Calculated properties

hybrid DFT (HSE06) predicts that platinum incorporated on the zinc sublattice in cubic ordered ZnSe$_{0.25}$S$_{0.75}$ in P$\bar{4}$3m (alloy with an ordered atomic arrangement) has a distance between Pt and its nearest neighbor S in the +1 charge state of 2.35 Å, a displacement of Pt from the lattice site in charge state +1 of 0.04 Å, a distance between Pt and its nearest neighbor S in the 0 charge state of 2.34 Å, a displacement of Pt from the lattice site in charge state 0 of 0.31 Å, a distance between Pt and its nearest neighbor S in the -1 charge state of 2.28 Å and a displacement of Pt from the lattice site in charge state -1 of 0.72 Å.